Simulation summary

formula & system & functional & remark & result \\
\hline
(2×2)-O/Ru(0001) (0.25 ML, hcp hollow) & B atom (in B2H5; bonded to 3 H and B, and to 2 Ru of the surface; one of 2 alike) of reacted B2H6 (split into B2H5 (on Ru) and H (on Ru)), coverage 0.99 per nm² & r2SCAN ΔSCF on r2SCAN+rVV10 geometries & its lab check passed, but had no case like this; other products may be lower & B 1s core-level binding energy relative to E$_{F}$ (calibrated against one experimental peak) 188.67 eV \\
hydroxylated α-Al$_{2}$O$_{3}$(0001) surface with 15.3 bridging OH groups per nm² & B atom (bonded to 3 Br, and to O of the surface) of intact adsorbed BBr3, coverage 0.73 per nm² & HSE06 ΔSCF on r2SCAN+rVV10 geometries & its lab check passed, but had no case like this; a bond of the surface opens & B 1s binding energy (referenced to the vacuum level of the adsorbate-free surface, calibrated to one measured line) 196.86 eV \\
clean Rh(111) & B atom (bonded to 3 C, and to 3 Rh of the surface) of intact adsorbed BMe3, coverage 1.01 per nm² & RPBE ΔSCF on r2SCAN+rVV10 geometries & its lab check passed, but had no case like this & B 1s core-level binding energy relative to E$_{F}$ (calibrated against one experimental peak) 189.06 eV \\
clean (110) surface of RuAl & B atom (bonded to 3 H, and to 2 Ru and Al of the surface) of intact adsorbed BH3, coverage 1.00 per nm² & RPBE ΔSCF on r2SCAN+rVV10 geometries & its lab check passed, but had no case like this; partly dissociated, with a bond stretched by over 18% & B 1s core-level binding energy relative to E$_{F}$ (calibrated against one experimental peak) 189.19 eV \\
clean Cu(111) & B atom (in BBr2; bonded to 2 Br, and to 3 Cu of the surface) of reacted BBr3 (split into BBr2 (on Cu) and Br (on Cu)), coverage 1.14 per nm² & r2SCAN ΔSCF on r2SCAN+rVV10 geometries & its lab check passed, but had no case like this; other products may be lower & B 1s core-level binding energy relative to E$_{F}$ (calibrated against one experimental peak) 189.98 eV \\
α-cristobalite SiO2(101) with 4.9 single silanols per nm² & B atom (bonded to 3 Cl, and to O of the surface) of intact adsorbed BCl3, coverage 0.61 per nm² & r2SCAN ΔSCF on r2SCAN+rVV10 geometries & its lab check passed, but had no case like this & B 1s binding energy (referenced to the vacuum level of the adsorbate-free surface, calibrated to one measured line) 198.94 eV \\
bare NiSi(010), in the setting Pnma, whose b is the shortest axis & B atom (in B2H5; bonded to 4 H and B) of reacted B2H6 (split into B2H5 (on Ni and Si) and H (on Si)), coverage 0.89 per nm² & PBEsol ΔSCF on r2SCAN+rVV10 geometries & its lab check passed, but had no case like this; the thin slab distorts; the surface is metastable, as it has a lower form; other products may be lower & B 1s core-level binding energy relative to E$_{F}$ (calibrated against one experimental peak) 189.37 eV \\
Ir(111)-(2×2) with 0.25 ML of O in fcc sites & B atom (in B2H4; bonded to 2 H and B, and to O and Ir of the surface) of reacted B2H6 (split into B2H4 (on Ir and O) and 2 × H (on Ir)), coverage 0.98 per nm² & RPBE ΔSCF on r2SCAN+rVV10 geometries & its lab check passed, but had no case like this; other products may be lower & B 1s core-level binding energy relative to E$_{F}$ (calibrated against one experimental peak) 190.22 eV \\
β-Si$_{3}$N$_{4}$(0001) (6.0 NH$_{2}$/nm², 6.0 NH/nm²) & B atom (bonded to 3 C, and to N of the surface) of intact adsorbed BMe3, coverage 0.67 per nm² & r2SCAN ΔSCF on r2SCAN+rVV10 geometries & its lab check passed, but had no case like this & B 1s binding energy (referenced to the vacuum level of the adsorbate-free surface, calibrated to one measured line) 192.22 eV \\
hydroxylated monoclinic HfO$_{2}$($\bar{1}$11) surface (2.3 terminal OH/nm², 2.3 bridging OH/nm²) & B atom (bonded to 4 H and B; one of 2 alike) of intact adsorbed B2H6, coverage 0.76 per nm² & PBEsol ΔSCF on r2SCAN+rVV10 geometries & its lab check passed, but had no case like this; at best metastable, as a reacted form is lower & B 1s binding energy (referenced to the vacuum level of the adsorbate-free surface, calibrated to one measured line) 195.65 eV \\
bare W(110) & B atom (in BCl; bonded to Cl, and to 4 W of the surface) of reacted BCl3 (split into BCl (on W) and 2 × Cl (on W)), coverage 0.88 per nm² & RPBE ΔSCF on r2SCAN+rVV10 geometries & its lab check passed, but had no case like this; other products may be lower & B 1s core-level binding energy relative to E$_{F}$ (calibrated against one experimental peak) 188.67 eV \\